HSE06 predicts that BiTlCs<sub>2</sub> (Fm-3m) has a calculated smallest valence-to-conduction band separation at the same k-point of 0.92 eV.
HSE06 gives AlSiTe<sub>3</sub> (P-31m) a calculated smallest valence-to-conduction band separation at the same k-point of 1.86 eV.
derived from perturbation theory for the dielectric response (r2SCAN) predicts that NbTlCl<sub>6</sub> (C2/c) has a maximum refractive index n over all polarization directions of 2.14 and a largest principal component of the Born dynamical charge on niobium of 6.50 e.
HSE06 predicts that Rb2NbOCl5 (I4mm) has a calculated energy gap of 3.3 eV.